Simulation summary

SiH2(NEt2)2 adsorbed on TiN(111), with a full layer of O in the places of the next N (coverage 0.68 per nm², intact) was studied in r2SCAN+rVV10 (remark: an idealized termination; at best metastable, as a reacted form is lower in r2SCAN+rVV10; a bond of the surface opens), where its minimum N-Ti distance between adsorbate N and surface Ti equals 2.12 Å, its largest Si-N bond length change, adsorbed minus free molecule equals 0.138 Å, its largest C-N bond length change, adsorbed minus free molecule equals 0.050 Å and its largest Si-H bond length change, adsorbed minus free molecule equals -0.010 Å.